Computed values

When a (10-10) film of magnesium indium arsenide MgIn2As2 (around 10 Å in thickness, indices relative to the ordered structure's axes, outermost In exchanged for Tl) is calculated with PBEsol, the theoretical bandgap is 0.00 eV.

We ran HISS+SOC on a (010)-oriented surface of calcium bismuth oxide CaBi2O4 in Fdd2 (film 14.9 angstroms in thickness) and found that its theoretical bandgap is 2.61 eV.

We ran PBEsol on pyrite-type PbO2(110) (film 7.6 angstroms in thickness) and found that its theoretical bandgap is 0.20 eV. In experiments on bulk PbO2 (β, P42/mnm), the optical gap is 1.7 eV.

When a (100)-oriented surface of Pd-Sn compound Pd3Sn in I4/mmm (film 4.1 angstroms in thickness) is calculated with PBEsol, the theoretical bandgap is 0.00 eV.

When the Y-Ag-In compound Y5AgIn4 in P4/mmm is calculated with MS-PBEl, the theoretical bandgap is 0.00 eV.

When Fr2Pd3Te4 in Fmmm is calculated with HSE06, the theoretical bandgap is 1.28 eV.

We ran HISS+SOC on a (11-20)-oriented surface of lanthanum aluminum tungsten oxide LaAlWO6 in P312 (film 5.1 angstroms in thickness) and found that its theoretical bandgap is 5.28 eV.

When a (100) film of BeCN2 (around 9 Å in thickness, indices relative to the ordered structure's axes, outermost C exchanged for Ge) is calculated with GW (G0W0 from r2SCAN), the theoretical bandgap is 2.46 eV.

We ran PBEsol on the Au-In-Bi compound AuIn8Bi2 in C2/m and found that its theoretical bandgap is 0.00 eV.

We ran optB88-vdW on Mg4N2HF in Imma and found that its theoretical bandgap is 1.66 eV.

When Al3PAs2(100) in I-4m2 (film 6.0 angstroms in thickness) is calculated with TASK, the theoretical bandgap is 0.86 eV.

When Na2IrO4 in C2/m is calculated with r2SCAN, the theoretical bandgap is 0.00 eV.